PBEsol+DMFT predicts that YTiInGa (space group F-43m) (remark: not the ground state) has a maximum PM-phase persistent d-shell moment of 0.998 μ_B, a max. instantaneous d moment of 1.861 μ_B and a quasiparticle mass enhancement of 1.861.

LDA (VWN) gives intermetallic Mg₄AuIn (space group I422) a density of states N(E) averaged over approximately EF ± 0.2 eV of 0.370 states/eV per atom.

HISS gives ordered Cs₀.₅K₀.₅CdAs₀.₇₅P₀.₂₅ (space group Cm) a volume per atom of 31.9 Å^3/atom.

DFT-PBEsol gives YWN₃ (yttrium tungsten nitride) (space group R3c) (-3% uniaxial strain along [11-20], other dimensions held) a lowest Γ-point phonon frequency excluding acoustic modes (imaginary reported as negative) of 113.3 cm^-1, a one-third of the trace of the high-frequency dielectric tensor of 13.57 and a directionally averaged long-wavelength refractive index of 3.683.

PET-MAD-S 1.6 (machine-learned potential) predicts that Ca2CdCuGa6 (space group C222) has a volume per atom of 19.5 Å^3/atom.

DFT-HSE06 predicts that BiSbGeO₅ (space group Cm) has a volume per atom of 14.7 Å^3/atom.

DFT-PBEsol gives ordered ZnSe₀.₁₂₅Te₀.₈₇₅ (space group P3m1) a heat of formation of -0.42 eV/atom.

DFT-HSE06 predicts that Cu₂CaSiTe₄ (space group I-42m) has a lowest Γ-point phonon frequency excluding acoustic modes (imaginary reported as negative) of 29.81 cm^-1.